DFT results

compound; case; method; remark; most negative segregation energy among the sites, from the most stable site in bulk Al (negative = attractive) [eV]
fcc Al Σ3(112)[1-10] symmetric tilt GB with H solute; 1.28 solute atoms per nm²; r²SCAN; this method missed its lab check; -0.34